We ran GGA-PBEsol on the (100) facet of BaGa in I4/mmm (film thickness 3.7 Å) and found that its vacuum work function is 3.46 eV.

We ran GGA-PBEsol on the (100) facet of Ca3Ir4Sn4 in I-43m (film thickness 8.0 Å) and found that its vacuum work function is 4.35 eV.

We ran r²SCAN on the (11-20) facet of WN2 in P6_422 (film thickness 12.6 Å) and found that its vacuum work function is 5.31 eV.

We ran optB86b-vdW on a (100) slab of YPd2Si2 (thickness of about 8 Å, with substitution of the outermost Pd by Pt) and found that its vacuum work function is 4.47 eV.

We ran HSE12 on a (10-10) slab of Y6MnSn2 (approximately 14 Å thick, indexed in the ordered unit cell, with Pb on the outermost Sn sites) and found that its vacuum work function is 3.12 eV.

When the (10-10) facet of Sc2Rh3Ga in P-3m1 (film thickness 3.8 Å) is calculated with HSE, the vacuum work function is 3.94 eV.

We ran HSE12s on the (10-10) surface of Ti2NiAl3 in P63/mmc (13.2 Å film) (remark: doubtful) and found that its vacuum work function is 4.01 eV.

When the (110) facet of Ru4FeAl5 in P4/mmm (film thickness 4.2 Å) is calculated with r²SCAN (remark: doubtful), the vacuum work function is 4.75 eV.

When the (11-20) facet of HfZrC in P3m1 (film thickness 8.2 Å) is calculated with v2-sregTM, the vacuum work function is 3.29 eV.

We ran GGA-PBEsol on the (11-20) surface of SnC in R-3m (3.5 Å film) and found that its vacuum work function is 3.74 eV.

When a (110) slab of Hf4C3N (≈11-Å-thick layer, film plane {100} in the underlying cubic frame, outermost C exchanged for O) is calculated with rev-vdW-DF2, the vacuum work function is 2.50 eV.

When the (11-20) facet of Ti4TaRu3Cu2 in R3m (film thickness 4.3 Å) is calculated with HSE, the vacuum work function is 4.16 eV.